Simulation summary

With PBE+D3(BJ), we obtain for aluminum replacing silicon in GeSi2O6 (space group #5) (25% Al) a total magnetization of the cell of 1 μ_B and a highest spin moment of any atom of 0.274 μ_B.